Simulation summary

Crystal, Symmetry, Case, Theory, Average DOS within approximately ±0.4 eV of the Fermi level [states/eV per atom]
trigonal HfSnS3Te, #156, "Cl_{S} defect (site 1 of 3), on 1 of 12 sublattice sites", SCAN+rVV10, 0.395